## amorphous Ga0.7Hf0.3O1.2N0.3 on GaN
r2SCAN with hybrid band edges results
remark: a learned potential made the glass; this method failed a lab check: barrier for electrons
electron barrier: 0.63 eV

## TaB₂(0001)/ZnSnF₆(011̄2) stack
r2SCAN+rVV10 with HSE06 band edges results
remark: this method failed a lab check: a barrier's change between two metals on one substrate
electron barrier: 0.18 eV
hole barrier: 6.15 eV

## Pa(110)/MgAl₂O₄(111) stack
r2SCAN+rVV10 with HSE06 band edges results
remark: this method failed a lab check: a barrier's change between two metals on one substrate
electron barrier: 2.10 eV
hole barrier: 5.17 eV

## V(110) on CaF2(111) (fluorite structure)
r2SCAN+rVV10 with HSE06 band edges results
electron barrier: 2.74 eV

## amorphous Ti0.9B0.1O1.42N0.35 on GaN
r2SCAN with hybrid band edges results
remark: a learned potential made the glass; this method failed a lab check: barrier for electrons
electron barrier: 0.304 eV

## Pd(111) on Si3N4(10−10) (β-silicon nitride structure)
r2SCAN+rVV10 with HSE06 band edges results
electron barrier: 3.96 eV

## Ni2Si on Si(001), with segregated Li
r2SCAN with HSE06 band edges results
remark: this method failed its lab check
electron barrier: 0.49 eV
hole barrier: 0.62 eV

## Si→Se substitution at the NiSi(010)/Si(001) junction interface, 1.69×10¹⁴ per cm²
hybrid DFT (HSE06) results
remark: a lone dopant may differ; an idealized interface; the same calculation in r2SCAN failed its lab check
electron barrier: 0.41 eV
hole barrier: 0.74 eV

## P63mc Ru7B3(0001) on P63/mmc SrIn2P2(0001)
r2SCAN+rVV10 with HSE06 band edges results
remark: this method failed a lab check: a barrier's change between two metals on one substrate
electron barrier: 0.64 eV
hole barrier: 0.36 eV

## Ga₂AsSb channel with an a-Ta₂O₅ dielectric
r2SCAN with hybrid band edges results
remark: a learned potential made the glass; this method failed its lab check
electron barrier: 1.516 eV
hole barrier: 3.758 eV

## AlGaN₂(0001̄) covered by TiRe
r2SCAN with HSE06 band edges results
remark: this method failed its lab check
electron barrier: 1.53 eV
hole barrier: 2.65 eV

## TiN(001)–LiCl(110) interface
r2SCAN+rVV10 with HSE06 band edges results
electron barrier: 2.99 eV

## RhSn2 on 3C-SiC(001)
r2SCAN with HSE06 band edges results
remark: this method failed its lab check
electron barrier: 0.86 eV
hole barrier: 1.36 eV

## Ir(001)–YF₃(001) interface
r2SCAN+rVV10 with HSE06 band edges results
electron barrier: 4.77 eV

## SrNb₄O₆(001)/tetragonal HfO₂(001) stack
r2SCAN+rVV10 with HSE06 band edges results
remark: this method failed a lab check: a barrier's change between two metals on one substrate
electron barrier: 1.31 eV
hole barrier: 5.00 eV

## AlGaSb₂(110) covered by Hf₂Ga₃
r2SCAN with HSE06 band edges results
remark: this method failed its lab check
electron barrier: 0.36 eV
hole barrier: 0.48 eV